Calculated properties

At the r²SCAN+rVV10 level, layered hexagonal Zn<sub>0.67</sub>Mg<sub>0.33</sub>O, held flat, with Ce substituted on 2.08% of cation sites and 2.08% of cation sites left vacant for charge compensation (stress-free, one quasi-random Zn30Mg16CeO48 cell) shows an effective coordination number around Zn of 4.6, a mean bond distance of Zn to its bonded neighbours of 2.035 Å, an effective coordination number around Mg of 4.7, a mean bond distance of Mg to its bonded neighbours of 2.028 Å, an effective coordination number around Ce of 3.9 and a mean bond distance of Ce to its bonded neighbours of 2.160 Å.
According to r²SCAN+rVV10, rock salt ZnO with Co on 4.17% of the cation sites (stress-free, one quasi-random Zn46Co2O48 cell) has an effective coordination number around Zn of 6.0, a mean bond distance of Zn to its bonded neighbours of 2.126 Å, an effective coordination number around Co of 6.0, a mean bond distance of Co to its bonded neighbours of 2.125 Å, an effective coordination number around O of 6.0 and a mean bond distance of O to its bonded neighbours of 2.126 Å.